r2SCAN predicts that MnSc24Se24S23 in No. 1 (remark: the magnetic order is undecided) has a maximum on-site magnetic moment of 4.15 μ_B, a μ0M of 0.04 T and a lowest energy among non-FM spin configurations, referenced to FM of -1 meV per magnetic atom. r2SCAN predicts that Sr6MnO8 in No. 225 has a maximum on-site magnetic moment of 2.69 μ_B, a μ0M of 0.00 T and a lowest energy among non-FM spin configurations, referenced to FM of -1 meV per magnetic atom. r2SCAN gives MnFe15P64 in C2 (remark: the magnetic order is undecided) a maximum on-site magnetic moment of 1.10 μ_B, a μ0M of 0.01 T and a lowest energy among non-FM spin configurations, referenced to FM of 0.0 meV per magnetic atom. r2SCAN predicts that PuFeSi2 in No. 11 has a maximum on-site magnetic moment of 4.65 μ_B, a μ0M of 0.00 T, a magnitude of the spin polarisation of the Fermi-level density of states of 0.00 % and a lowest energy among non-FM spin configurations, referenced to FM of -63 meV per magnetic atom. r2SCAN+rVV10 gives Sr2CuCrO3S in No. 129 a maximum on-site magnetic moment of 2.23 μ_B, a μ0M of 0.00 T and a lowest energy among non-FM spin configurations, referenced to FM of -15 meV per magnetic atom. r2SCAN+U predicts that Mn23GeF48 in No. 1 has a maximum on-site magnetic moment of 4.26 μ_B, a μ0M of 0.06 T and a lowest energy among non-FM spin configurations, referenced to FM of -17 meV per magnetic atom. PBEsol predicts that YCrB4 in Pbam has a maximum on-site magnetic moment of 0.73 μ_B, a μ0M of 0.00 T and a lowest energy among non-FM spin configurations, referenced to FM of -20 meV per magnetic atom. r2SCAN+rVV10 gives Bi7OsSb24S48 in No. 1 (remark: the magnetic order is undecided) a maximum on-site magnetic moment of 0.50 μ_B, a μ0M of 0.01 T and a lowest energy among non-FM spin configurations, referenced to FM of 0.0 meV per magnetic atom.